DFT results

Compound	Case	Functional	Remark	¹⁷O quadrupole coupling C_Q (eQV_zz/h) [MHz]	Asymmetry parameter η of the electric field gradient tensor
amorphous InGaZnO4 of low density (5.53 g/cm³)	O atom (bonded to 3 In and 1 Ga at 1.88 to 2.44 Å), defect-free, quenched sample 1	r2SCAN meta-GGA	such values missed their lab check; a learned potential made the glass	3.21	0.46